K2Na3B3 in P6/mmm by r2SCAN meta-GGA => formation energy per atom 0.13 eV per atom